HISS gives the (010) surface of Sr2GeO4 [Fddd] (7.8 Å film) a calculated min. direct gap of 4.726 eV.